Calculated properties

crystal & case & method & remark & result \\
\hline
dissociation of adsorbed CH3OH to adsorbed CH3 and OH on the Ir(211) surface with CO preadsorbed at a coverage of 9.1 nm⁻² & 1.09 nm² cell & optB88-vdW//rev-vdW-DF2 & the same calculation in rev-vdW-DF2 missed its lab check on clean surfaces' barriers; only an estimate, as no saddle converged & activation energy from the adsorbed reactant 1.86 eV; reverse E_a relative to isolated adsorbed products 1.43 eV; transition-state energy relative to the gas-phase reactant 1.18 eV; transition-state destabilisation relative to the clean surface, both energies referenced to the gas (positive = less stable) 0.68 eV \\
N2H4* → NH2NH* + H* on Ru(0001) already carrying 2.0 × 10¹⁴ CH2CHCHCH2/cm² & 1.02 nm² cell & optB88-vdW//rev-vdW-DF2 & the same calculation in rev-vdW-DF2 missed its lab check on clean surfaces' barriers & activation energy from the adsorbed reactant 0.79 eV; reverse E_a relative to isolated adsorbed products 1.52 eV; transition-state destabilisation relative to the clean surface, both energies referenced to the gas (positive = less stable) 0.38 eV \\